Within PBE0-D3(BJ), the gas-phase reaction Ti(NMe2)(OH)3 → Ti(OH)3 + NMe2 is found to have a d(Ti-N) to the leaving ligand in the reactant of 1.874 Å, a total Mayer-Wiberg bond order to the leaving ligand of 1.04, a relaxed force constant of the cleaved bond, before cleavage of 344 N/m, an atoms-in-molecules (AIM) charge on the leaving ligand in the reactant of -0.46 e and an unrelaxed electronic dissociation energy of 338 kJ/mol.